Calculated properties

* BiAl0.75Lu0.25O3/AgNbO3 heterostructure, pseudomorphic on BiAl0.75Lu0.25O3(001): a dielectric-dependent hybrid + SOC ΔEv (BiAl0.75Lu0.25O3 relative to AgNbO3) -0.131 eV, computed energy gap of BiAl0.75Lu0.25O3 3.15 eV, computed energy gap of AgNbO3 2.08 eV
* InAs/ZnTe heterostructure, pseudomorphic on ZnTe(110): HSE06 + SOC ΔEv (InAs relative to ZnTe) 0.122 eV, computed energy gap of InAs 0.298 eV, computed energy gap of ZnTe 1.99 eV
* Ge/In0.0625Al0.9375As0.75P0.125Sb0.125 heterostructure, pseudomorphic on GaAs(110): HSE06 + SOC ΔEv (Ge relative to In0.0625Al0.9375As0.75P0.125Sb0.125) 0.903 eV, computed energy gap of Ge 0.711 eV, computed energy gap of In0.0625Al0.9375As0.75P0.125Sb0.125 1.55 eV
* SrZrO3/YInO3 heterostructure, pseudomorphic on SrZr0.25Sn0.75O3(001): a dielectric-dependent hybrid + SOC ΔEv (SrZrO3 relative to YInO3) -0.686 eV, computed energy gap of SrZrO3 5.91 eV, computed energy gap of YInO3 4.72 eV